First-principles data

| compound | case | method | remark | relative energy of the initial state (zero: separated neutral site and H$_{2}$O gas molecule) [eV] | transition-state energy relative to the isolated neutral site and gas-phase H$_{2}$O [eV] | final-state energy, E$_{FS}$, with the bare neutral site and H$_{2}$O in the gas phase as the energy zero [eV] |
|---|---|---|---|---|---|---|
| ordinary Hf–O bond near the interface between the HfSiO$_{4}$ film and the Si(001) surface | 1.4 Å into the amorphous HfSiO4 from interface 1, the upper (001) face of Si against HfSiO4, total charge 0, reaction: Hf-O + H2O → Hf-OH + H-O | RPBE | one path at one site in one model; the bonds that change differ from those named; not checked against measurements | 0.66 | 2.33 | 1.75 |